{"formula": "(100) Ba₃SiS₅ surface", "sg": "Pnma, #62", "case": "Ba-terminated, with S and 2 S beneath, from the bulk band edges", "xc": "HSE", "electron affinity (EA) [eV]": 0.96}
{"formula": "(101̄4) MgCdSeS surface", "sg": "R3m, #160", "case": "Mg-terminated, with S beneath, from the bulk band edges", "xc": "HSE", "electron affinity (EA) [eV]": 3.46}
{"formula": "(012) FeS₆F₂ surface", "sg": "P1̄, #2", "case": "S-terminated, with F beneath, from the bulk band edges", "xc": "r2SCAN+rVV10", "electron affinity (EA) [eV]": 3.95}
{"formula": "(101̄2) Ba(ClO₄)₂·3H₂O surface", "sg": "P6₃/m, #176", "case": "terminated by O (out of OH₂), with OH (out of ClO₃H), ClO₂ (out of ClO₃H), O, 2 O, 2 H (out of OH₂) and Cl beneath, from the bulk band edges", "xc": "HSE", "electron affinity (EA) [eV]": 1.70}
{"formula": "silver gallium aluminum telluride Ag₂GaAlTe₄", "sg": "I4̄, #82", "case": "(101)-oriented surface, Te-terminated, with Ga beneath, from the bulk band edges", "xc": "HSE", "electron affinity (EA) [eV]": 3.91}
{"formula": "CaMnTeO6", "sg": "P312", "case": "(0001) surface, ending in half a plane of Ca over 3 O, from the bulk band edges", "xc": "HSE", "electron affinity (EA) [eV]": 1.90}
{"formula": "LaNiO₂(O₂)", "sg": "P1̄, #2", "case": "(011)-oriented surface, terminated by half a plane of O, with O beneath, from the bulk band edges", "xc": "r2SCAN+U", "electron affinity (EA) [eV]": 4.97}
{"formula": "strontium cobalt tungsten oxide Sr₂CoWO₆", "sg": "P2₁/c, #14", "case": "(001)-oriented surface, O-terminated, with 2 Sr beneath, from the bulk band edges", "xc": "HSE", "electron affinity (EA) [eV]": 0.91}